Calculated properties

Compound  Space group  System  Method  Result
HfO₄W  P4/mmm  -  SevenNet-0 (machine-learned potential)  volume 11 Å³ per atom
GeO₈Si₂Sn  P2/m  (001) biaxial strain, ε = +1.5%  PBEsol  hole mass (harmonic mean over directions) 1.346 m_e; energy relative to the unstrained cell 5.013 meV/atom; mean in-plane stress, positive in tension 5.939 GPa
dipotassium hexafluorostannate  P3̄  -  PBEsol  mean electron effective mass 0.71 electron masses
MgEu  Pm-3m  -3% uniaxial strain along [001], other dimensions held  r²SCAN  mean Fermi velocity 2.555 10⁵ m/s; largest spin moment on one atom 6.561 μB